First-principles data

Crystal	Space group	System	Theory	Remark	Ordinary Hall coefficient for B ∥ a and ωcτ ≪ 1 at 295 K (RH < 0 for electrons) [×10⁻¹⁰ m³/C]	Ordinary Hall coefficient R0 at 295 K in a weak field parallel to b (negative for electron-like carriers) [×10⁻¹⁰ m³/C]	low-field ordinary Hall coefficient RH at 295 K for B ∥ c [×10⁻¹⁰ m³/C]	Directional mean of the ordinary Hall coefficient for ωcτ ≪ 1 at 295 K (RH < 0 for electrons) [×10⁻¹⁰ m³/C]
Ca3Al2Ge2	Immm	r2SCAN structure, axes a < b < c	r2SCAN with spin–orbit coupling + Boltzmann transport with a constant mean free path	the same calculation in r2SCAN missed its lab check; a component's sign depends on the scattering that is assumed; so anisotropic that a polycrystal's value can lie far from the mean	2.40	0.496	4.40	2.43